## oxygen vacancy in amorphous indium–gallium–zinc oxide (In:Ga:Zn atomic ratio 2:3:1), structure 3, 174 atoms per cell, E_F = E_C, μ = ½E(O2)
HSE results
remark: a learned potential made the glass; not checked against measurements
E_f + E_m (lowest formation energy, long-range migration barrier), q = +2: 3.71 eV

## an O vacancy in amorphous InGaZnO4 of low density (4.75 g/cm³), 168-atom sample no. 1, Fermi level at the conduction band minimum, against ½O2
DD-PBE0 results
remark: a learned potential made the glass; not checked against measurements
E_f + E_m (lowest formation energy, long-range migration barrier), q = +2: 5.82 eV

## oxygen vacancy in amorphous mixed Ga–Zn oxide, metal ratio Ga:Zn = 1:1, structure 7, 162 atoms per cell, E_F = E_C, μ = ½E(O2)
HISS results
remark: a learned potential made the glass; not checked against measurements
E_f + E_m (lowest formation energy, long-range migration barrier), q = +2: 6.19 eV

## an O vacancy in amorphous Ga-Zn oxide (Ga:Zn = 1:2), 156-atom sample no. 7, Fermi level at the conduction band minimum, against ½O2
DD-PBE0 results
remark: a learned potential made the glass; not checked against measurements; the highest saddle's energy is only estimated; corrected for the glass's own relaxation
E_f + E_m (lowest formation energy, long-range migration barrier), q = +2: 5.67 eV

## H at an interstitial site in amorphous In-Ga-Zn oxide (In:Ga:Zn = 1:3:2 at. ratio), structure 5, 168 atoms per cell, E_F = E_C, μ = ½E(H2)
HISS results
remark: a learned potential made the glass; the activation energy is too high, to judge by measurements; the highest saddle's energy is only estimated
E_f + E_m (lowest formation energy, long-range migration barrier), q = +1: 1.12 eV

## an O vacancy in amorphous In-Ga oxide (In:Ga = 1:5), 180-atom sample no. 3, Fermi level at the conduction band minimum, against ½O2
HSE results
remark: a learned potential made the glass; not checked against measurements; corrected for the glass's own relaxation
E_f + E_m (lowest formation energy, long-range migration barrier), q = +2: 4.42 eV

## interstitial H in amorphous In-Ga-Zn oxide (In:Ga:Zn = 1:1:2), 162-atom sample no. 2, Fermi level at the conduction band minimum, against ½H2
HSE06 (relaxed in HSE06) results
remark: a learned potential made the glass; the activation energy is too high, to judge by measurements
E_f + E_m (lowest formation energy, long-range migration barrier), q = +1: 0.39 eV

## H at an interstitial site in amorphous In-Ga-Zn oxide (In:Ga:Zn = 5:1:3 at. ratio), structure 6, 168 atoms per cell, E_F = E_C, μ = ½E(H2)
HSE06 (relaxed in HSE06) results
remark: a learned potential made the glass; the activation energy is too high, to judge by measurements
E_f + E_m (lowest formation energy, long-range migration barrier), q = +1: 0.05 eV

## interstitial H in amorphous In-Ga oxide (In:Ga = 2:1), 180-atom sample no. 4, Fermi level at the conduction band minimum, against ½H2
r²SCAN results
remark: a learned potential made the glass; the activation energy is too high, to judge by measurements
E_f + E_m (lowest formation energy, long-range migration barrier), q = +1: -0.02 eV

## an O vacancy in amorphous In-Zn oxide (In:Zn = 2:1), 168-atom sample no. 2, Fermi level at the conduction band minimum, against ½O2
HSE06 (relaxed in HSE06) results
remark: a learned potential made the glass; not checked against measurements
E_f + E_m (lowest formation energy, long-range migration barrier), q = +2: 2.27 eV

## H interstitial in amorphous In-Ga-O (In:Ga = 1:2), structure 2, 180 atoms per cell, E_F = E_C, μ = ½E(H2)
DD-PBE0 results
remark: a learned potential made the glass; the activation energy is too high, to judge by measurements
E_f + E_m (lowest formation energy, long-range migration barrier), q = +1: 0.99 eV

## oxygen vacancy in amorphous mixed In–Zn oxide, metal ratio In:Zn = 1:2, structure 1, 156 atoms per cell, E_F = E_C, μ = ½E(O2)
HISS results
remark: a learned potential made the glass; not checked against measurements
E_f + E_m (lowest formation energy, long-range migration barrier), q = +2: 4.09 eV